Mg1 Zn1 Zr1 (P4/nmm, #129), +2.4% isotropic strain within the (001) plane; HSE12s; computed VBM–CBM gap 0.00 eV